Calculated properties

At the ωB97M-V//ωB97X-D3(BJ) level, gaseous CrO2(NEtMe)2 (name: bis(ethylmethylamido)dioxochromium) (remark: not checked against measurements; the double hybrid and the other functionals disagree) shows a vertical first electron affinity of 1.36 eV, an AEA of 2.25 eV and a first VDE of the corresponding monoanion of 2.81 eV. At the B2GP-PLYP-D3(BJ)//ωB97X-D3(BJ) level, gaseous V(NtBu)I3 (name: (tert-butylimido)triiodovanadium) (remark: not checked against measurements; the double hybrid and the other functionals disagree; spin-contaminated; probably a little low, as the bonds to iodine come out too short) shows a vertical first electron affinity of 1.36 eV and a first VDE of the corresponding monoanion of 1.65 eV. According to CCSD(T)//ωB97X-D3(BJ), gaseous Ni(C2H4)(CO)2 (name: dicarbonyl(ethylene)nickel) (remark: not checked against measurements) has a vertical first electron affinity of 0.03 eV, an AEA of 0.24 eV and a first VDE of the corresponding monoanion of 0.32 eV. According to B2GP-PLYP-D3(BJ)//ωB97X-D3(BJ), gaseous CoCp(PF3) (name: (cyclopentadienyl)(trifluorophosphine)cobalt) (remark: not checked against measurements; an electronic state is unsure) has a vertical first electron affinity of 0.06 eV.